Computed values

a learned potential (on structures that it relaxed and DFT didn't) run on CoIr3 [I4/mmm], ion: Ir, by: vacancy, directions: 1 finished: Ir vacancy migration barrier along the lowest-energy path (machine-learning potential) = 2.27 eV